DFT-PBE predicts that monoclinic NbTaN2 (C2) (ε_[100] = -3.6%, uniaxial) (remark: doubtful) has a mean electron effective mass of 0.48 m_e.